DFT results

The ligand transfer F* + Zn(C2H5)2 → C2H5* + ZnF(C2H5), which hands C2H5 to a top Zr atom (originally bonded to 6 F) on beta-ZrF4 (-111) (periodic surface cell, 1.80 nm² in area) was studied in r2SCAN+rVV10 (remark: the product has a lower form), where its length of the new C-Zr bond in the product equals 2.22 Å.